Simulation summary

When diffusion of interstitial Si in monoclinic hafnia (q=+4) is calculated with RPA+ on r²SCAN's orbitals (remark: this method missed its lab check), the energy barrier for diffusion within the (1 0 0) plane is 2.56 eV.